Calculations on the (210) surface plane of Ru4Al3B2 in P4/mmm with DFT (r2SCAN) yield a surface energy per unit area of 2.56 J m-2.

Calculations on the (401) surface plane of SrPd3Bi2 in C2/m with DFT (r2SCAN) (remark: perhaps lowered by a distortion) yield a surface energy per unit area of 0.67 J m-2.

Calculations on the (20-1) surface plane of Hf5TiN5 in C2/m with DFT (r2SCAN) yield a surface energy per unit area of 1.67 J m-2.

Calculations on the (10-14) surface of Sr9Ca17SnO27 in R3m with DFT (r2SCAN) yield a surface energy per unit area of 1.04 J m-2.